Calculated properties

At the HSE06 level, Mn_Si in sinoite (disilicon dinitride oxide) (charge +1, spin 1, about C1 symmetry, nucleus: Si with 1 O at 1.61 Å and 3 N at 1.71 to 1.76 Å, 3.0 Å from the atom with the most spin, mean of 2 alike) (remark: the isotropic part lacks core polarization) shows a smallest-magnitude principal value of the ²⁹Si hyperfine tensor of -5.94 MHz, a ²⁹Si principal hyperfine coupling constant (intermediate in magnitude) of -6.14 MHz and a largest-magnitude principal value of the ²⁹Si hyperfine tensor of -9.20 MHz.
At the HSE06 on r2SCAN geometries level, an H atom (neighbours Ga at 1.62 Å (which has 3 O), Zn at 1.96 Å (4 O); nearest O at 2.50 and 2.75 Å) at an O vacancy holding one H (charge 0; as H on metal; the missing O was bonded to 1 In, 1 Ga and 2 Zn; nearest metals Ga at 2.0 Å, In at 2.1 Å, Zn at 2.1 Å, Ga at 2.9 Å and Zn at 3.3 Å) in melt-quenched amorphous InGaZnO4 (quench rate 3 K/ps) (remark: a learned potential made the glass; this form is never the stable one in HSE06) shows a s-channel spin population in the atom's projector augmented-wave sphere of 0.008 electrons.
According to RPBE//rev-vdW-DF2, the elementary step HCOOH* → CHOH* + O* on CO-covered Ir(111) with 7.8 preadsorbed CO per nm² (1.03 nm² cell) (remark: the layer rearranges into a higher form than its reference, and a lower one may exist; the barrier may be too high, as the path starts above the reactants' lowest state) has a reverse activation energy relative to the separately adsorbed products of 0.83 eV.
According to rev-vdW-DF2, the CCHCHCHC/TiSi(210) adsorption system (Si-terminated surface, crystal axes chosen so that b < c < a) has a d(C_ads–Si_surf), shortest of 1.84 Å, a d(C_ads–Ti_surf), shortest of 1.96 Å, a d_max(C-C) within the adsorbate of 1.42 Å and a longest C–H bond in the adsorbed species of 1.10 Å.
At the LDA level, layered hexagonal ZnO co-doped with 8.33 cat% Li and 8.33 cat% Al, held flat (stress-free, one quasi-random Zn40Li4Al4O48 cell) (remark: the same calculation in HSE06 missed its lab check) shows a calculated energy gap (counting any defect levels) of 1.1 eV.
According to PBEsol, ruthenium at the coincidence-lattice interface of molybdenum (110) with the nitrogen-terminated (0001) face of WC-type TaN (one solute atom per 1.05 nm², matched at 15:14 surface cells, rotated by 0.4°, TaN strained by 1.4% and -0.7%) (remark: the same calculation in r2SCAN missed its lab check; an idealized interface, with no sites tried inside the TaN; the fracture surfaces are metastable) has a change in Griffith work of interfacial separation per solute atom (Rice-Wang, negative if embrittling), solute on the molybdenum fracture surface of -0.28 eV.
According to ωB97M-V//ωB97X-D3(BJ), the gas-phase reaction MoCp2 + cyclo[NHSiH2NHSiH2] → MoH(cyclo[NSiH2NHSiH2])Cp2 (second reactant: a molecular model of a silazane ring of two Si; surface modeled: silicon nitride) (remark: not checked against measurements; a structure keeps a stray imaginary mode) has a transition-state enthalpy relative to the separated reactants at 298 K for the triplet pathway of 136.1 kJ/mol.
According to harmonic transition-state theory on optB88-vdW//rev-vdW-DF2, Si3H8_ads + I_ads → SiH3SiH2SiH2_ads + HI_ads on the Si termination of hexagonal MoSi2(10-11) (remark: the same calculation in rev-vdW-DF2 missed its lab check on barriers; a bond is so stretched that an adsorbate may be little more than its pieces; the surface itself rearranges; the barrier may be too low, as DFT didn't follow the whole path) has a log10 of the site-normalized backward rate constant in s⁻¹ at unit coverages, 300 °C of 6.6.
At the rev-vdW-DF2 level, Ru(tmm)(CO)3 adsorbed on Ru(10-15) precovered with 2.4 tmm per nm² (1.69 nm² cell, tmm: trimethylenemethane) (remark: this method missed its lab check on clean surfaces; a ligand is bound by another atom than usual) shows an E_ads (negative if bound) of -3.28 eV.
According to r2SCAN-D4/SMD//B3LYP-D4, SiGe etching by aqueous HF2⁻ plus NH4⁺ (cluster GeH(SiH3)(OH)-SiH3, Ge-Si bond broken) (3 further explicit waters, etchant at 1 mol/L, its parts already together, direct path with no adduct) (remark: this method missed its lab check; ωB97M-V's barriers for Ge and SiGe are far above those from measured etch rates) has a maximum Gibbs energy rise from the reactants or any minimum to a later transition state at 25 °C of 133.4 kJ/mol and a decadic logarithm of the Eyring–Polanyi rate per bond in s⁻¹ at 25 °C with the pre-formed etchant complex at 1 mol dm⁻³ of -10.6.
According to DD-r2SCAN, the (Hf_Al + H_i) complex in alpha-alumina (space group R-3c) (net spin 1 μB at charge +1 and 0 μB at charge 0) (remark: one charge is never the lowest (negative U); such barriers missed their lab check, and real ones can be far lower) has a non-radiative electron-capture barrier by Marcus theory, starting from charge state +1 of 2.18 eV, a classical hole trapping barrier from configuration-coordinate potential energy curves, defect charge 0 before capture of 0.94 eV and an activation barrier for capture of a hole at charge 0, Marcus model of 0.73 eV.
At the PBEsol on HSE06 geometries level, the (S_C + F_i) complex in 4H-silicon carbide (4H polytype, charge 0, spin 1/2, on the hexagonal site of C, about Cs symmetry, nucleus: Si with 4 C at 1.88 to 1.89 Å, 2.73 Å from the atom with the most spin) (remark: probably depends on the cell's size; a mean over unlike nuclei or directions) shows a spin-up minus spin-down electron count in the atom's Voronoi cell of 0.042 electrons.
At the r²SCAN level, H_i near the a-La2O3/a-SiO2 interface (5.3 Å into the amorphous La2O3 from interface 2, bonded to 1 O at charge +1, bonded to 3 La at charge -1, Fermi level at the VBM of amorphous La2O3, against H2 molecules) (remark: one site in one model; not checked against measurements) shows a formation energy, charge state +1 of -2.59 eV.
According to DLPNO-CCSD(T)/CBS//B3LYP-D4 plus ωB97M-V/SMD solvation, Si-Si bond oxidation by H2O2 with F⁻ ions in aqueous solution, SiH(OH)2-SiH3 cluster model of silicon (3 further explicit waters, etchant at 1 mol/L, its parts already together, multistep oxidation) (remark: this method missed its lab check) has a ΔG of the reactant complex vs. separated reactants (25 °C) of 6.3 kJ/mol, a Gibbs free energy of the first transition state (Si-O bond formation and H transfer) relative to the separated reactants at 25 °C of 58.0 kJ/mol, a free energy ΔG of the reaction intermediate referenced to infinitely separated reactants (adduct, 25 °C) of 52.5 kJ/mol, a ΔG(TS2) vs. separated reactants (Si–O forming, Si–Si and O–O breaking, 2 H transfers, 25 °C) of 58.1 kJ/mol and a relative Gibbs energy of the post-reaction complex (25 °C, separated reactants as zero) of -547.5 kJ/mol.
According to CCSD(T)//ωB97X-D3(BJ), the gas-phase ligand exchange ZrF4 + TiCl4 → ZrClF3 + TiCl3F (remark: not checked against measurements) has a Δ_rH(298 K) of 5.8 kJ/mol.
At the DD-PBE0 level, H at an interstitial site in amorphous In-Ti oxide (In:Ti = 5:1 at. ratio) (155-atom sample no. 2, Fermi level at the conduction band minimum, against ½H2) (remark: a learned potential made the glass; not checked against measurements) shows a minimum formation energy among the sites for charge +1 of -1.01 eV, an E_form at the most stable site (q = -1, hydride only for q = -1) of 0.40 eV and a formation energy of a hydroxyl with two nearby trapped electrons at the most stable site in charge state -1 of -0.64 eV.